DFT results

SiCl4 adsorbed on Si-terminated Mo3Si(110) precovered with 3.7 N(CH3)2 per nm² (1.35 nm² cell) was studied in RPBE//rev-vdW-DF2 (remark: the same calculation in rev-vdW-DF2 missed its lab check on clean surfaces; the search may have missed a lower arrangement of the layer), where its adsorption energy (negative if bound) equals 0.18 eV and its change in adsorption energy from the clean surface (positive if weaker) equals -0.12 eV.